Simulation summary

| crystal | case | method | remark | polar displacement of the metal atoms along the armchair direction at s = 0.07 Å [Å] | polar displacement of the metal atoms along the armchair direction at s = 0.13 Å [Å] | polar displacement of the metal atoms along the armchair direction at s = 0.23 Å [Å] | polar displacement of the metal atoms along the armchair direction at s = 0.33 Å [Å] | polar displacement of the metal atoms along the armchair direction at s = 0.43 Å [Å] |
|---|---|---|---|---|---|---|---|---|
| single layer of SnS-type SnTe | at +4% strain along the zigzag axis with the other axis held, uniform polarization reversal at fixed lattice, s is the path length over all atoms | r2SCAN+rVV10 | not checked against measurements | 0.26 | 0.23 | 0.16 | 0.09 | 0.00 |